Formula	Space group	Case	Functional	Electron affinity [eV]
AgScS2	R3m, no. 160	(11-20)-oriented surface, slab thickness = 5.6 Å	DFT-PBE	4.05